Calculated properties

NaMgPO4 (Pna21)
functional: r2SCAN+rVV10
computed smallest direct gap: 5.01 eV